AuF2Li (R-3m) | SevenNet-0 (machine-learned potential) | cell volume per atom 12.5 A^3/atom
Sc2PSe (Pmmn) | PET-MAD-S 1.6 (machine-learned potential) | isotropic shear modulus μ (Hill approximation) 54.82 GPa | Young's modulus (Voigt–Reuss–Hill average) 134.5 GPa | polycrystalline Poisson's ratio ν (Hill average) 0.227 | longitudinal acoustic velocity (polycrystalline average) 6.058 km s⁻¹ | v_t (polycrystal) 3.602 km s⁻¹ | Debye temperature from elastic wave velocities 440.1 K
Ni5Cu2 (Immm) | r2SCAN | E_f 0.05 eV/atom
Cd12W (Im-3) | PBEsol | cell volume per atom 20.6 A^3/atom